DFT results

tetragonal Y2O2Te (I4/mmm), -0.8% uniaxial strain parallel to [100]
functional: DFT (r2SCAN)
theoretical minimum vertical band gap: 2.718 eV

tetragonal PtFe (P4/nmm)
functional: PBEsol+SOC
total magnetic moment per atom: 1.50 μB per atom
experiment: PtFe (L1_0, P4/mmm): saturation moment per atom 1.7 μB (approximate value, magnetometry)

Mg2Al3InO8 (Cm), on the lattice of Mg2Al3GaO8
functional: DFT-PBEsol
static dielectric constant: 13.3

orthorhombic AlGaPSb (Pmm2)
functional: MS0
atomic volume: 24.7 Å³ per atom

orthorhombic N3Cl (Cmc21), 8 GPa
functional: DFT (LDA)
remark: without LO-TO splitting
maximum zone-center phonon frequency (no LO-TO splitting): 2221 1/cm

orthorhombic Al2Ga3AsP4 (Imm2)
functional: DFT-PBEsol
polycrystalline shear wave velocity: 3.601 km s⁻¹
Debye temperature from elastic constants: 433.6 K
orientationally averaged effective hole mass (harmonic average): 0.249 m_e

orthorhombic AlGa3P2As2 (Fmm2)
functional: PET-OMat-S (machine-learned potential)
atomic volume: 22.2 Å³ per atom

cubic PbRhZrLi (F-43m)
functional: BEEF-vdW
lowest zone-center optical phonon frequency (negative if imaginary): 140.5 1/cm

Rh2CdZn3 (Cmmm)
functional: SevenNet-l3i5 (machine-learned potential)
remark: doubtful: it relaxed to a cell whose proportions differ from the given one's by over 8%
Hill shear modulus: 29.75 GPa
Young's modulus (Voigt–Reuss–Hill average): 82.85 GPa
Poisson's ratio (Hill): 0.393
polycrystalline longitudinal sound velocity: 4.214 km s⁻¹
polycrystalline shear wave velocity: 1.772 km s⁻¹
Debye temperature from elastic constants: 241.8 K

CaGeTe2 (R-3m), at 3 GPa
functional: DFT (LDA)
theoretical bandgap energy: 1.25 eV

tetragonal GaInIr2Ca4N2 (I4/mmm)
functional: MACE-MPA-0 (machine-learned potential)
Hill shear modulus: 31.61 GPa
Young's modulus (Voigt–Reuss–Hill average): 81.03 GPa
frequency of the highest optical mode at Γ in the computed cell: 697.2 1/cm
Poisson's ratio (Hill): 0.282

Ba3Si5 (P-62m), on the lattice of Sr3Si5
functional: DFT (r2SCAN)
remark: doubtful
ab-plane electron-phonon resistivity at 300 K: 116.7 μΩ-cm
phonon contribution to the c-axis resistivity at 300 K: 187.2 μΩ-cm
λep: 0.540
electronic mean free path at T = 300 K: 3.574 nm

BaPt4Zn (F-43m)
functional: hybrid DFT (HSE06)
remark: without LO-TO splitting
maximum zone-center phonon frequency (no LO-TO splitting): 208 1/cm

monoclinic GaAgSe2O8 (C2/m)
functional: PET-MAD-S 1.6 (machine-learned potential)
atomic volume: 13.3 Å³ per atom

trigonal SnCdTeO6 (P312)
functional: DD-r2SCANH
theoretical minimum vertical band gap: 4.923 eV

orthorhombic In3CoNi2 (Cmmm)
functional: DFT-PBEsol
remark: without LO-TO splitting
maximum zone-center phonon frequency (no LO-TO splitting): 259 1/cm

TiZn2Sb (I-4m2)
functional: OFR2
density of electronic states g(E) within roughly 0.2 eV on either side of the Fermi level: 0.494 states/eV per atom
average electron speed at the Fermi level: 3.916 10⁵ m/s

kesterite-type SnZnCu2S4, under biaxial strain of +1.2% in the (001) plane
functional: revPBE0
theoretical bandgap energy: 1.96 eV

rhombohedral In4NP3 (R3m), under biaxial strain of +2% in the (0001) plane
functional: DFT (r2SCAN)
remark: without LO-TO splitting
maximum zone-center phonon frequency (no LO-TO splitting): 502 1/cm

hexagonal Cu6LiGe (P-6m2)
functional: r2SCAN+rVV10
atomic volume: 11.8 Å³ per atom

orthorhombic Ge5Se4Te (Immm)
functional: DFT-PBEsol
atomic volume: 22.4 Å³ per atom

monoclinic Sn3SiGe4 (Cm), +1.5% uniaxial strain parallel to [001]
functional: r2SCAN+SOC
density of electronic states g(E) within roughly 0.2 eV on either side of the Fermi level: 0.070 states/eV per atom

2H-WSe2 (P63/mmc), +2.25% biaxial strain in the (0001) plane, other dimensions held
functional: GFN1-xTB (tight binding)
total energy per atom referenced to zero strain: 11.77 meV/atom
mean biaxial stress (tension positive): 4.288 GPa

cubic CuNi4Sc (F-43m), 6 GPa
functional: DFT (LDA)
remark: without LO-TO splitting
maximum zone-center phonon frequency (no LO-TO splitting): 453 1/cm